With r2SCAN+U shifted to the HSE06 gap, we obtain for Mg4Mn9O13 in No. 160 a long-wavelength refractive index of 1.97, an ion-clamped dielectric constant of 3.88, an index of refraction at 589 nm of 2.01, a long-wavelength birefringence of 0.014, an optical birefringence at 589 nm of 0.017 and a reciprocal dispersive power of 31.
With hybrid DFT (HSE06), we obtain for LaPd2F8 in C2/m a theoretical minimum vertical gap between the valence and conduction bands of 2.48 eV.
With r2SCAN+rVV10, we obtain for C15H17N3 in No. 2 a ΔE(VB1–VB2) of 0.02 eV.
With DFT (r2SCAN), we obtain for MgSc5N6 in No. 12 an imaginary part of the interband dielectric function at 0.5 eV of 15, an imaginary part of the interband dielectric function at 0.75 eV of 22, an imaginary part of the interband dielectric function at 1 eV of 6.6, an imaginary part of the interband dielectric function at 1.25 eV of 3.7, an imaginary part of the interband dielectric function at 1.5 eV of 2.1 and an imaginary part of the interband dielectric function at 2 eV of 1.5.
Calculations on SrNiRh2Ga4 in No. 166 with DFT (r2SCAN) yield an unscreened Drude plasma energy of 4.38 eV, a smallest eigenvalue of the unscreened plasma frequency tensor of 1.75 eV, a lowest volume plasmon energy E_p of 13.81 eV, a plasmonic quality factor −ε_1/ε_2 at 633 nm of 0.57, a solar absorptivity of the opaque material of 41 % and a visible transmittance T_vis at a film thickness of 10 nm of 38 %.
Calculations on InHS in No. 12 with r2SCAN+SOC yield a VB spin splitting of 0.00 meV, a coefficient α of the SOC-induced valence-band spin splitting of 0.00 eV Å, a conduction-band spin splitting of 0.00 meV and a conduction band spin splitting parameter α_c of 0.00 eV Å.
Calculations on YMgInS4 in No. 74 with DFT (r2SCAN) yield an average volume per atom of 23.4 Å³ per atom.
With DFT (r2SCAN), we obtain for CaSn(SO4)2 in No. 164 a ⟨V_Bader⟩(Ca) of 12.4 Å^3, a ⟨V_Bader⟩(Sn) of 22.9 Å^3, a ⟨V_Bader⟩(S) of 3.4 Å^3 and a ⟨V_Bader⟩(O) of 15.7 Å^3.